r2SCAN + spin-orbit coupling run on C5H5BrN2 (#14) finished: valence-band spin splitting = 0.00 meV, spin-splitting coefficient α_VB = 0.00 eV Å, spin splitting Δ_CB = 0.00 meV, CB spin-splitting coefficient α = 0.00 eV Å